The (101) surface plane of NbSiSb in P4/nmm (13.3 Å thick) was studied in GGA-PBEsol, where its work function Φ equals 4.8 eV.